Calculated properties

According to WC, Li<sub>3</sub>MgRu<sub>4</sub>Zn<sub>4</sub> in Cm has a calculated band gap of 0.00 eV.